First-principles data

We ran LAK with a full core hole on r2SCAN geometries on an O atom (of a hydroxyl; neighbours In at 2.09 Å (which has 5 O), In at 2.14 Å (6 O), In at 2.52 Å (7 O); H at 0.996 Å; 1.0 Å from the defect) at interstitial H (charge +1; as a hydroxyl; nearest metals Zn at 2.5 Å, In at 2.6 Å, In at 2.6 Å, In at 2.7 Å and Ga at 2.9 Å) in low-density non-crystalline InGaZnO₄ (mass density 5.53 g/cm³) (remark: such values missed their lab check; a learned potential made the glass) and found that its O K-edge XAS onset shift vs. the same atom in the defect-free structure is 1.93 eV and its O K-edge XANES centroid shift (same atom, with defect minus without) is 1.33 eV.